Task: estimate the r2SCAN+D3(BJ) result for a nanosheet of Hf$_3$VS$_2$Se$_6$ (space group Cm) (1 ML).
Answer: mean distance to the nearest neighbour 2.545 Å, height between the outermost atoms 3.169 Å, lattice constant a 3.681 Å and lattice constant b 12.59 Å

Task: estimate the r2SCAN+SOC result for W substituting for Zr in HfZrIr6 (space group P4/mmm) (1 in 4).
Answer: density of states within about 0.4 eV of the Fermi level 0.601 states/eV per atom

Q: What does HISS+SOC give for Cr$_{\mathrm{V}}$ in TaNb$_2$VN$_4$ (space group P$\bar{6}$m2) (1-in-4 replacement)?
A: The density of states within about 0.4 eV of the Fermi level is 0.095 states/eV per atom.

Task: estimate the HSE result for beta-Y$_2$Si$_2$O$_7$.
Answer: calculated widest gap near the Fermi level 6.595 eV and calculated gap between filled and empty levels 6.595 eV